First-principles data

formula & case & functional & largest C2H4-Ir-N angle [degrees] & N-Ir-N bond angle [°] \\
\hline
gaseous Ir(Me-amd)(C2H4)2⁻ & doublet, anion of: (N,N'-dimethylacetamidinato)bis(ethylene)iridium & ωB97X-D3(BJ) & 112 & 58 \\